{"compound": "EuBiO₂Br₂", "space_group": "P4mm", "method": "r2SCAN+rVV10", "remark": "the magnetic order is undecided", "net magnetization [Bohr magnetons per atom]": 1.00}
{"compound": "LaMg₈Al₄(112)", "space_group": "I4/mmm", "method": "r²SCAN", "work function [eV]": 3.64}
{"compound": "CaLu₂O₄", "space_group": "Pnma", "system": "Nᵢ", "method": "r²SCAN", "binding energy of a single interstitial N atom [eV]": -4.04, "ΔV_rel(N_i) [Å^3]": 13.5, "net cell magnetic moment change ΔM for one added N atom [μ_B]": 1}
{"compound": "shandite Rh₃Sn₂S₂(0001)", "method": "r2SCAN+rVV10", "work function [eV]": 4.79}